Within rVV10, a Sb(Se) center (site 1 of 3) in ordered WS₀.₅Se₁.₅ [Pmm2] (1 of 12 replaced) (remark: doubtful) is found to have a substitution energy of 2.09 eV. A P(As) center in UCu₂As₂ [P3̄m1] (1 of 18 replaced) was studied in rVV10 (remark: doubtful: it includes the strain energy of another functional's geometry), where its substitution energy equals -0.52 eV. An As(Te) center (site 2 of 3) in In₄HgTe₃ [P2/c] (1 of 12 replaced) was studied in r2SCAN meta-GGA, where its substitution energy equals 0.58 eV. Within GGA-PBEsol, a Zn(Al) center in Mg₂RhAl₄Ge₂ [C2/m] (1 of 16 replaced) is found to have a substitution energy of 0.16 eV.